Interstitial P in rhombohedral LaAlO3 in R-3c was studied in r2SCAN with HSE06 band edges (remark: a lower state may be missing; r2SCAN misplaces the host's 4f levels; an unsure finite-size correction; the host's gap may be too narrow), where its transition level above valence band (+5/+3) equals 2.00 eV and its transition level below conduction band (+5/+3) equals 3.32 eV. Within rev-vdW-DF2, the reaction Ir(hfac)(CO)2(g) + chd(g) → Ir(s) + 7/6 C6H6(g) + 2 CF3CHO(g) + 2 CO(g) (chd: 1,3-cyclohexadiene, hfac: hexafluoroacetylacetonate) (remark: this method missed its lab check, putting depositions too far uphill) is found to have an electronic reaction energy of 1.81 eV, a reaction free energy with each gas at 1 bar (200 °C) of -0.92 eV, a reaction free energy with each gas at 1 bar (300 °C) of -1.43 eV and a reaction free energy with each gas at 1 bar (400 °C) of -1.94 eV. Within r²SCAN, cadmium telluride in F-43m (isotropic in-plane tensile strain, (111) orientation, out-of-plane lattice spacing optimized) (remark: past the first instability in r2SCAN) is found to have a strain energy (at 16% biaxial strain) of 297.5 meV/atom, a strain energy (at 18% biaxial strain) of 358.4 meV/atom, a strain energy (at 20% biaxial strain) of 420.8 meV/atom, a strain energy (at 22% biaxial strain) of 483.8 meV/atom, a strain energy (at 24% biaxial strain) of 546.8 meV/atom and a strain energy (at 26% biaxial strain) of 609.2 meV/atom. Within ωB97M-V/SMD//B3LYP-D4, the aqueous cleavage of the Zn-O bond of Zn(OH)(H2O)2-OSn(OH)3 (a cluster model of an oxide of In, Ga, Zn or Sn, such as IGZO or ITO) by H2O2 (keeping its O-O bond) (3 further explicit waters, etchant at 1 mol/L, a path on which the metal first binds the new group) (remark: this method missed its lab check; in ωB97M-V/SMD it lies below a neighboring minimum, so is no barrier from that side; includes the metal's uptake of water; the metal may hold too few waters; forms with a further bridge, which can be much lower, were left out) is found to have a Gibbs energy of the second transition state relative to the separated reactants (H transfer, 25 °C) of -96.9 kJ/mol.